According to HSE06, V_O–N complex near the a-SiO₂/a-InGaZnO₄ interface (depth in a-InGaZnO₄ = 3.1 Å, relative to interface 2) (remark: one site in one model; a lower structure may be missing; the passivant doesn't stay bonded at the defect; includes a wider rearrangement of the stack; an unsure charge correction; its depth differs with its charge; not checked against measurements) has a passivation reaction energy (negative if exothermic) exchanging atoms with N2 molecules (Fermi level at mid-gap of amorphous InGaZnO4) of 0.12 eV and a passivation reaction energy (negative if exothermic) from NH3, releasing 3/2 H2 (Fermi level at mid-gap of amorphous InGaZnO4) of 1.24 eV.
At the PBE0-D3(BJ)/SMD//B3LYP-D4 level, the breaking of the Si-O bond in a cluster model of SiO₂, SiF₃-OSi(OH)₃, on reaction with H₃PO₄ in the aqueous phase (microsolvated by 2 extra waters, 1 mol/L etchant, associative route, not the most favorable path found) (remark: this method missed its lab check) shows a Gibbs energy barrier at 25 °C (largest rise from the reactants or any minimum reached first) of 56.2 kJ/mol.
According to G0W0@ωB97X-D3(BJ)//ωB97X-D3(BJ), gaseous Sn(CH2SiMe3)Cl3 (name: trichloro(trimethylsilylmethyl)tin) (remark: not checked against measurements) has a binding energy of occupied level 14 (counted from the highest, with levels of like energy grouped) of 22.4 eV, a binding energy of occupied level 15 (counted from the highest, with levels of like energy grouped) of 23.5 eV, a binding energy of occupied level 16 (counted from the highest, with levels of like energy grouped) of 24.6 eV and a binding energy of occupied level 17 (counted from the highest, with levels of like energy grouped) of 25.4 eV.
According to RPBE//r2SCAN+rVV10, the reaction NH3(g) + C2H5* → NH2* + C2H6(g) (exchange with a surface group; the molecule's H atom bonds to the surface group's C atom, and the rest of the molecule stays on the surface) at a surface Ga atom on otherwise clean GaN(10-10) surface (H on an adjacent N, 1.32 nm² surface cell) (remark: not checked against measurements) has an activation barrier (from the adsorbed state) of 1.50 eV, a transition-state energy (relative to the separated reactants) of 0.51 eV and a reverse barrier (from the adsorbed products) of 0.36 eV.
At the LAK on r2SCAN geometries level, an In atom (bonded to 5 O; 3.96 Å from the defect) at interstitial H (charge -1; as H on metal; nearest metals Zn at 1.7 Å, In at 1.8 Å, Zn at 2.7 Å, Zn at 2.8 Å and Zn at 3.0 Å) in amorphous multicomponent oxide with In, Ga and Zn cations in a mole ratio of 2:1:3 (remark: such values missed their lab check, which had only other elements; a learned potential made the glass; usually not the lowest form at this charge; includes a lasting rearrangement of the glass) shows a quadrupole coupling C_Q of ¹¹⁵In of 54 MHz.
According to HSE06, N on O's site next to Sb on Sn's site in rutile SnO2 (P42/mnm) (in its lowest form at each charge) (remark: not checked against measurements) has a relaxation volume (charge 0) of -0.5 Å³, a slope of the formation energy with tensile biaxial strain in the (001) plane (charge 0) of 3 meV/% and a slope of the formation energy with tensile strain under uniaxial stress along [100] (charge 0) of 1 meV/%.
At the LAK on r2SCAN geometries level, an In atom (bonded to 5 O; 3.83 Å from the defect) at an O vacancy (charge +2; the missing O was bonded to 2 In and 1 Ga; nearest metals Ga at 2.1 Å, In at 2.3 Å, In at 2.4 Å, In at 3.4 Å and In at 3.6 Å) in amorphous In-Ga oxide (In:Ga = 2:1) (remark: such values missed their lab check, which had only other elements; a learned potential made the glass) shows a quadrupole coupling C_Q of ¹¹⁵In of -182 MHz.
According to optB88-vdW//rev-vdW-DF2, the reaction Cu(hfac)(cod)* → Cu(cod)* + hfac* on Al-terminated θ-CuAl2(001) precovered with 3.8 C2H5 per nm² (1.83 nm² cell, cod: 1,5-cyclooctadiene, hfac: hexafluoroacetylacetonate) (remark: the same calculation in rev-vdW-DF2 missed its lab check on clean surfaces' barriers; the layer rearranges into a higher form than its reference, and a lower one may exist; an adsorbed state may be short-lived; it may split as it lands) has an activation barrier from the adsorbed reactant of 0.16 eV.
According to HSE06 on r2SCAN+rVV10 geometries, wz-Al₀.₇₅Sc₀.₂₅N with Hf and compensating vacancies on 6.25% and 2.08% of the cation lattice sites, respectively ((0001) film, biaxial strain ε = +1%, one Al₃₂Sc₁₂Hf₃N₄₈ quasirandom cell, lowest-lying unconstrained +P to −P path found, 48 f.u.) has a calculated band gap (at the transition state) of 3.69 eV.
According to HSE06, an O vacancy plus H close to the interface between amorphous Al₂O₃ and β-phase Ga₂O₃(-201) (depth in a-Al₂O₃ = 5.0 Å, relative to interface 1) (remark: one site in one model; the passivant doesn't stay bonded at the defect) has a net spin moment (charge state +3) of 0.00 μB, a length of the H atom's shortest bond, to O (charge state +3) of 0.987 Å and an intrinsic atomic orbital (IAO) charge of the H atom (charge state +3) of 0.38 e.
According to DD-PBE0 on HSE06 geometries, a nearest-neighbor F_{O}–Sc_{Hf} pair in HfZrO₄ (hafnium zirconate) (Pc, no. 7) (polar orthorhombic phase, Hf and Zr in alternate (001) planes, charge -1, spin 1/2, on the O site with 2 Hf and 1 Zr at a mean 2.11 Å, about C1 symmetry, nucleus: Zr with 6 O at 2.08 to 2.27 Å and 1 F at 2.34 Å, with the most spin) (remark: not checked against measurements; the sign means little, as η is near 1) has a quadrupole coupling eQVzz/h of ⁹¹Zr of -40.3 MHz.
According to HSE06, a nearest-neighbor F_{O}–Ti_{Zr} pair in monoclinic zirconium(IV) oxide (P2₁/c, no. 14) (ground-state configuration in each charge state) (remark: the supercell may bias an open shell's anisotropy; not checked against measurements) has a change in formation energy at a hydrostatic volume change of -1.5% (charge 0) of -60 meV, a change in formation energy at a hydrostatic volume change of +1.5% (charge 0) of 58 meV, a change in formation energy at -2% biaxial strain in the (001) plane (charge 0) of -86 meV, a change in formation energy at +2% biaxial strain in the (001) plane (charge 0) of 51 meV, a change in formation energy at -1% strain under uniaxial stress along [100] (charge 0) of -8 meV and a change in formation energy at +1% strain under uniaxial stress along [100] (charge 0) of 6 meV.
According to RPBE//r2SCAN+rVV10, the ligand transfer F* + TiBr4 → Br* + TiFBr3, which hands Br to a top Si atom (originally bonded to 3 O and 1 F) on α-cristobalite SiO2(101) with 4.9 F per nm² (1.63 nm² cell) (remark: not checked against measurements) has an adsorption energy before reaction (negative if bound) of 0.24 eV, a reaction energy (from the separated reactants to the separated products) of 0.39 eV, a reaction energy (from the separated reactants to the adsorbed products, before desorption) of 0.64 eV and a desorption energy of the gaseous product of -0.25 eV.
According to ωB97M-V/SMD//B3LYP-D4 with no outer waters, [Ca(C₆H₆O₇)(H₂O)₅](aq) (dodecahedral, singlet, ligand bound by 1 alcohol OH and 2 carboxyl O, protonated at carboxyl O and coordinated alcohol O; ligand, in any protonation state: citrate) has an intrinsic atomic orbital charge on Ca of 1.75 e, an intrinsic atomic orbital charge on the citrate ligand of -1.85 e, a mean intrinsic atomic orbital charge per water ligand of 0.02 e and an intrinsic atomic orbital charge on the most positive H of 0.426 e.
According to harmonic transition-state theory on RPBE//rev-vdW-DF2, the reaction MoCp2Cl2* + H* → MoCpCl2* + CpH* on Mo(110) (remark: the barrier may be far too high, as the path may not begin at the reactant's lowest pose; only an estimate, as no saddle converged; further bonds break past the saddle) has a log10 of the forward rate constant in s⁻¹ (200 °C, per site at unit coverages) of 2.8, a log10 of the forward rate constant in s⁻¹ (300 °C, per site at unit coverages) of 4.6, a log10 of the forward rate constant in s⁻¹ (400 °C, per site at unit coverages) of 5.8 and a log10 of the backward rate constant in s⁻¹ (300 °C, per site at unit coverages) of -12.7.
According to G0W0@ωB97X-D3(BJ)//ωB97X-D3(BJ), gaseous SiF(OH)2 (name: fluorodihydroxosilicon) (remark: not checked against measurements) has a binding energy of occupied level 13 (counted from the highest, with levels of like energy grouped) of 37.2 eV.
At the HISS level, the point defect Tc_{Ti} in tetragonal strontium titanium trioxide (I4/mcm, no. 140) (total spin moment of 0 μB in the +3 charge state and 1 μB in the +2 charge state) (remark: depends on the cell's size; may include a distortion of the host itself) shows a mass-weighted displacement ΔQ between the charge states (+3/+2) of 1.99 amu^½ Å and a largest displacement of an atom between the charge states (+3/+2) of 0.12 Å.
According to optB88-vdW//rev-vdW-DF2, *CHCCH → *CHCC + *H on the Al/Ru-terminated RuAl(110) facet (remark: the same calculation in rev-vdW-DF2 missed its lab check) has an activation barrier from the adsorbed reactant of 0.63 eV.
According to r2SCAN+rVV10, the removal of one surface atom as GeCl2(g) on OH/H-terminated Ge(100)-(2×1), one OH and one H per dimer with the OH all on one side of the row, with 2.3 OH per nm² replaced by Cl (periodic surface cell, 1.28 nm² in area) (remark: not checked against measurements; an upper bound) has a removal energy (at the easiest site found, with any ligands taken from the surface) of 3.84 eV.
At the r2SCAN level, an additional H atom in a-Ru₇₀Ta₃₀ (averaged over supercells, rate-determining saddle of the easiest path percolating through the periodic cell) (remark: a learned potential made the glass) shows a distance from H to the nearest host atom of 1.71 Å and a coordination number of H of 3.3.
According to PW6B95-D3(BJ)//ωB97X-D3(BJ), the product complex of the gas-phase ligand exchange AlF3 + BBr3 → AlBrF2 + BBr2F (singlet) (remark: not checked against measurements) has an enthalpy at 298 K relative to the separated reactants of -125.0 kJ/mol.
At the r2SCAN level, interstitial H near the Al₂O₃/As-terminated GaAs(001) interface (4.4 Å into the amorphous Al2O3 from interface 1, the upper As-terminated (001) face of GaAs against Al2O3, bonded to 1 O at charge +1, bonded to 1 Al at charge -1) (remark: one site in one model; shallow levels aren't counted; its depth differs with its charge) shows a stable charge across the gap of GaAs of -1 e.
According to HSE06//r2SCAN+rVV10, the removal of one surface atom as H2O(g) on HCl-modified α-MoO₃(010) (3.1 molecules/nm² adsorbed on the bare surface) (periodic surface cell, 1.29 nm² in area) (remark: not checked against measurements; a rebuilt layer, which a real surface needn't reach; an upper bound; the slab may be too thin) has a removal energy (at the easiest site found, with any ligands taken from the surface) of 0.87 eV.
At the LAK on r2SCAN geometries level, a Zn atom (bonded to 4 O at 1.91 to 2.22 Å) in amorphous In-Zn oxide (In:Zn = 1:2) (defect-free, quenched sample 7) (remark: such values missed their lab check; a learned potential made the glass) shows a quadrupole coupling C_Q of ⁶⁷Zn of 24.5 MHz.